DFT results

Q: What does AMSET (on r2SCAN's bands) give for InSiSe₃ (space group C2/m, No. 12)?
A: The electron mobility (μ_e) in the PD is 256.1 cm²/(V s) and the hole mobility in the photodiode is 15.4 cm²/(V s).

Q: What does AMSET (on HSE06's bands) give for InGaSe3 (space group Cm) (wavelength: 980, thickness: 1500, diameter: 20, bias: 2, gap: HSE06, bands: hse06, shift: -0.5) (remark: with an input set by hand)?
A: The electron mobility (μ_e) in the PD is 233.6 cm²/(V s) and the hole mobility in the photodiode is 18.2 cm²/(V s).

Q: What does AMSET (on r2SCAN's bands) give for Cd₂(CN₂)F₂ (space group P3̄m1, No. 164) (wavelength: 248, thickness: 2000, diameter: 50, bias: 3, gap: HSE06, bands: semilocal)?
A: The electron mobility (μ_e) in the PD is 23.8 cm²/(V s) and the hole mobility in the photodiode is 1.5 cm²/(V s).

Task: estimate the AMSET (on r2SCAN's bands) result for the potassium thulium molybdenum oxide KTmMo₂O₈ (space group Pbcn, No. 60).
Answer: electron mobility (μ_e) in the PD 1.0 cm²/(V s) and hole mobility in the photodiode 1.3 cm²/(V s)

Q: What does AMSET (on r2SCAN's bands) give for the sodium magnesium hydride Na₂MgH₄ (space group I4/mmm, No. 139) (wavelength: 248, thickness: 2000, diameter: 50, bias: 3, gap: HSE06, bands: semilocal)?
A: The electron mobility (μ_e) in the PD is 37.6 cm²/(V s) and the hole mobility in the photodiode is 16.7 cm²/(V s).

Task: estimate the AMSET (on HSE06's bands) result for the rubidium cerium copper selenide RbCeCuSe₃ (space group Cmcm, No. 63).
Answer: electron mobility (μ_e) in the PD 0.5 cm²/(V s) and hole mobility in the photodiode 7.7 cm²/(V s)

Q: What does AMSET (on r2SCAN's bands) give for KNaSb₂O₆ (space group R3̄, No. 148) (wavelength: 248, thickness: 2000, diameter: 50, bias: 3, gap: HSE06, bands: semilocal)?
A: The electron mobility (μ_e) in the PD is 50.3 cm²/(V s) and the hole mobility in the photodiode is 0.7 cm²/(V s).

Q: What does AMSET (on r2SCAN's bands) give for YScGaSbO7 (space group Ima2) (wavelength: 248, thickness: 2000, diameter: 50, bias: 3, gap: HSE06, bands: semilocal)?
A: The electron mobility (μ_e) in the PD is 49.0 cm²/(V s) and the hole mobility in the photodiode is 10.7 cm²/(V s).